DFT results

- Zn-substituted wurtzite MgO (2 Zn replacing Mg, 16 formula units), one quasi-random cell, stress-free, space group P2/m: r2SCAN+rVV10 (remark: not checked against measurements; the wurtzite cell's phonons weren't tested) average Mg–ligand bond length 2.031 Å, effective coordination number of Mg 4.9, average Zn–ligand bond length 2.054 Å, effective coordination number of Zn 4.9